PET-OMAD-S (machine-learned potential) run on CaLa2Ag2Al7 in R3m finished: formation energy = -0.38 eV per atom
DFT (PBEsol) run on TiAuAl, (11-20) surface slab, about 11 Å thick finished: density of states N(E) averaged over approximately E_F ± 0.2 eV = 1.065 states/eV per atom
DFT (PBEsol) run on Mo3Ru2Ni(11-20) surface in P-6m2, 5.4 Å film finished: workfunction = 4.40 eV
DFT (PBEsol) run on MgGa2SiN4 in I-42m finished: volume per atom = 11.0 Å3/atom
hybrid DFT (HSE06) run on YAuAgAl in F-43m, neutral Au-on-Al antisite, 32-atom cell, from the pure elements (remark: doubtful: it includes the strain energy of another functional's geometry) finished: formation enthalpy = 0.23 eV
PET-OMat-S (machine-learned potential) run on PtCo3Ni in Cm finished: volume per atom = 12.1 Å3/atom
DFT-LDA run on Zr3SSe4Te in P3m1 (remark: doubtful: the average over energy may be far from the value at the Fermi level itself, and can even change the other way) finished: density of states N(E) averaged over approximately E_F ± 0.4 eV = 0.184 states/eV per atom
DFT (PBEsol) run on LaNi2Zn5, (010) surface slab, about 7 Å thick (on the ordered crystal's own axes) finished: density of states N(E) averaged over approximately E_F ± 0.2 eV = 0.535 states/eV per atom